Computed values

r²SCAN run on H_i in amorphous InGaZnO4 with a low mass density of 5.24 g/cm³, H in a hydroxyl, charge state q = +1, hydroxyl O attached to Ga at 1.88 Å and to In at 2.18 Å, next O 2.25 Å from this H (remark: a learned potential made the glass; this method's wavenumbers just missed their lab check) finished: harmonic O-H stretching frequency = 3692 1/cm, d(O–H) = 0.969 Å, H Bader charge = 0.60 e
r²SCAN run on wurtzite GaN co-doped with Ca (16.7% of cation sites) and Ge (16.7% of cation sites), zero stress, single Ga32Ca8Ge8N48 SQS, homogeneous polarization switching via the nonpolar h-BN-like phase (remark: the same calculation in r2SCAN+rVV10 missed its lab check; real films switch at far lower fields) finished: intrinsic coercive field from the maximum slope of the switching path, forward = 39.2 MV/cm, backward intrinsic coercive field (maximum-slope estimate from the switching path) = 40.8 MV/cm
r2SCAN + T-matrix and Boltzmann transport run on wurtzite AlN, strontium-for-aluminum substitution, q = -1, n_def = 1 × 10²⁰ cm⁻³, no scattering by free carriers (remark: this method missed its lab check on dopants that give free carriers; the defect's scattering is probably a little low) finished: average rate of phonon scattering by defects at 2 THz from bond-stiffness changes alone = 1.5 ns⁻¹, average rate of phonon scattering by defects at 3 THz from bond-stiffness changes alone = 13 ns⁻¹, average rate of phonon scattering by defects at 4 THz from bond-stiffness changes alone = 140 ns⁻¹, average rate of phonon scattering by defects at 6 THz from bond-stiffness changes alone = 170 ns⁻¹, average rate of phonon scattering by defects at 8 THz from bond-stiffness changes alone = 110 ns⁻¹, average rate of phonon scattering by defects at 12 THz from bond-stiffness changes alone = 60 ns⁻¹
HISS run on alpha-quartz SiO2, oxygen–silicon divacancy (Va_O–Va_Si), net spin moment: 0 μB for charge 0, 1 μB for charge -1, metastable defect configuration for charge -1 (remark: a lower electronic state was found; the carrier changes its orbital on the way; one vibration describes it poorly; such barriers missed their lab check, and real ones can be far lower) finished: Marcus barrier height for electron trapping at the defect with charge 0 = 0.00 eV, ΔEb for hole capture, q = -1 (classical, from potential energy curves along the configuration coordinate) = 0.03 eV, Marcus barrier for hole capture in charge state -1 = 0.00 eV